TiSiO4(100) surface in F-43m, top layer a half-occupied layer of O, then Si, from the bulk band edges by r2SCAN meta-GGA -> ionization potential (IP) 8.17 eV
Ba(ClO4)2·3H2O(10-12) surface in P6_3/m, top layer O (out of OH2), then OH (out of ClO3H), ClO2 (out of ClO3H), O, 2 O, 2 H (out of OH2) and Cl, from the bulk band edges by r2SCAN meta-GGA -> ionization potential (IP) 8.49 eV
Al4SnO7(110) surface in Pmn2_1, top layer O, then Sn, from the bulk band edges by r2SCAN meta-GGA -> ionization potential (IP) 6.48 eV
Rb2ZnH4(100) surface in Pnma, top layer Rb, then H, from the bulk band edges by r2SCAN meta-GGA -> ionization potential (IP) 3.92 eV
HP2-SiS2 in P21/c, (100) surface, ending in 2 S over Si, from the bulk band edges by HSE06 hybrid DFT -> ionization potential (IP) 7.71 eV
ordered Cd0.2Zn0.8Se(001) surface in I-4m2, top layer a half-occupied layer of Zn, then Se, Zn, Se, Zn, Se and Zn, from the bulk band edges by HSE06 hybrid DFT -> ionization potential (IP) 5.97 eV
Ag2PdF4(301) surface in I4/mmm, top layer AgF2, then Pd, from the bulk band edges by HSE06 hybrid DFT -> ionization potential (IP) 7.34 eV
monoclinic Ba2BiSbO6(20-1) surface, top layer a half-occupied layer of Bi, then BaO2, from the bulk band edges by HSE06 hybrid DFT -> ionization potential (IP) 3.80 eV